Computed values

Formula & System & Theory & Remark & F 1s binding energy (referenced to the vacuum level of the adsorbate-free surface, calibrated to one measured line) [eV] \\
\hline
pristine wurtzite ZnO(101̄0) & F atom (bonded to 2 Zn of the surface) of the adsorbed product of the step WF5* → WF4* + F* (earlier: WF6 dissociates at its bond to F), adsorbed at an areal density of 0.75/nm² & HSE06 ΔSCF on r2SCAN+rVV10 geometries & its lab check passed, but had no case like this; the product may have lower forms & 688.80 \\
HfO₂ (amorphous, 6.7 surface F per nm²) & surface F atom (bonded to Hf; 1.7 Å below the adsorbate-free surface's top heavy atom) beside intact adsorbed CO2, adsorbed at an areal density of 0.84/nm² & r2SCAN ΔSCF on r2SCAN+rVV10 geometries & its lab check passed, but had no case like this; one small patch, and a learned potential made the glass; the surface is metastable, as it has a lower form; a bond of the surface opens & 690.50 \\